First-principles data

- amorphous In-Ga-O with In:Ga = 1:5, O atom (bonded to 1 In and 2 Ga; 2.85 Å from the defect) at interstitial H (charge -1; as H on metal; nearest metals Ga at 1.6 Å, Ga at 2.9 Å, In at 3.4 Å, In at 3.4 Å and Ga at 3.5 Å): DFT (r2SCAN) (remark: such values missed their lab check; a learned potential made the glass; usually not the lowest form at this charge) NQCC C_Q for ¹⁷O 5.41 MHz, quadrupolar asymmetry 0.51
- amorphous indium gallium zinc oxide with an atomic ratio of In:Ga:Zn = 2:1:1, O atom (of a hydroxyl; neighbours In at 2.18 Å (which has 5 O), In at 2.30 Å (6 O), In at 2.31 Å (5 O); H at 0.973 Å; 0.97 Å from the defect) at an O vacancy holding two H (charge +2; as one H on metal and a hydroxyl; the missing O was bonded to 1 In, 2 Ga and 1 Zn; nearest metals Ga at 1.7 Å, Zn at 2.0 Å, In at 2.2 Å, Ga at 2.9 Å and In at 3.8 Å): HSE06 on r2SCAN geometries (remark: such values missed their lab check; a learned potential made the glass) NQCC C_Q for ¹⁷O -6.41 MHz, quadrupolar asymmetry 0.46
- InGaZnO4 in the amorphous state, O atom (bonded to 2 In and 1 Zn; 3.94 Å from the defect) at an O vacancy (charge +2; the missing O was bonded to 4 Zn; nearest metals Zn at 2.3 Å, Zn at 2.4 Å, Zn at 2.4 Å, Zn at 3.3 Å and Zn at 3.4 Å): HSE06 on r2SCAN geometries (remark: such values missed their lab check; a learned potential made the glass) NQCC C_Q for ¹⁷O 2.61 MHz
- amorphous indium gallium zinc oxide with an atomic ratio of In:Ga:Zn = 3:2:1, O atom (bonded to 2 In and 1 Zn; to 3 In and 1 Zn without the defect; 2.79 Å from the defect) at an O vacancy (charge +2; the missing O was bonded to 2 In and 1 Ga; nearest metals Ga at 2.3 Å, In at 2.5 Å, In at 2.6 Å, Zn at 2.9 Å and In at 3.1 Å): DFT (r2SCAN) (remark: such values missed their lab check; a learned potential made the glass) NQCC C_Q for ¹⁷O 2.97 MHz, quadrupolar asymmetry 0.39
- amorphous In-Ga-O with In:Ga = 3:1, O atom (bonded to 4 In; 3.29 Å from the defect) at an O vacancy holding one H (charge +1; as H on metal; the missing O was bonded to 4 In; nearest metals In at 2.2 Å, In at 2.3 Å, In at 2.3 Å, In at 2.4 Å and In at 3.6 Å): LAK on r2SCAN geometries (remark: such values missed their lab check; a learned potential made the glass) NQCC C_Q for ¹⁷O -2.67 MHz
- amorphous In-Ga-Zn oxide (In:Ga:Zn = 10:1:1), O atom (bonded to 3 In; 3.10 Å from the defect) at an O vacancy holding one H (charge -1; as H on metal; the missing O was bonded to 4 In; nearest metals In at 2.0 Å, In at 2.5 Å, In at 2.5 Å, Ga at 2.7 Å and In at 3.2 Å): HSE06 on r2SCAN geometries (remark: such values missed their lab check; a learned potential made the glass; it may ionize in a larger cell; metals trap two of the electrons, and in HSE06 such forms are almost never as stable as charge +1; includes a lasting rearrangement of the glass) NQCC C_Q for ¹⁷O 3.76 MHz
- amorphous In-Ga-Zn oxide (In:Ga:Zn = 1:1:2), O atom (bonded to 2 In and 1 Ga; 3.79 Å from the defect) at an O vacancy holding two H (charge +2; as one H on metal and a hydroxyl; the missing O was bonded to 1 Ga and 2 Zn; nearest metals Ga at 1.9 Å, Zn at 2.0 Å, Zn at 2.5 Å, Ga at 3.3 Å and Zn at 3.4 Å): LAK on r2SCAN geometries (remark: such values missed their lab check; a learned potential made the glass) NQCC C_Q for ¹⁷O 4.77 MHz
- amorphous In-Ga-O with In:Ga = 2:1, O atom (bonded to 4 In; 2.55 Å from the defect) at interstitial H (charge -1; as H on metal; nearest metals In at 1.8 Å, In at 2.0 Å, In at 3.0 Å, In at 3.4 Å and Ga at 3.5 Å): LAK on r2SCAN geometries (remark: such values missed their lab check; a learned potential made the glass; usually not the lowest form at this charge; includes a lasting rearrangement of the glass) NQCC C_Q for ¹⁷O 1.63 MHz